GaAlAs2 [Cm], (010) surface, 4.0 Å film; DFT-LDA (remark: doubtful: it includes the strain energy of another functional's geometry); specific surface energy 0.68 J m⁻²